a free-standing (100) film of 8 cation layers cut from tetragonal (P42/nmc) ZrO2, indexed on a 3.6 × 3.6 × 5.2 Å cell, with 3 H2O taken up on each face per 37 Å² cell; r2SCAN on r2SCAN+rVV10 geometries (remark: the same calculation in r2SCAN+rVV10 missed its lab check; rough, as the bare film leaves this phase); average adsorption energy E_ads per H2O molecule, referenced to the clean slab (negative if favourable) -1.169 eV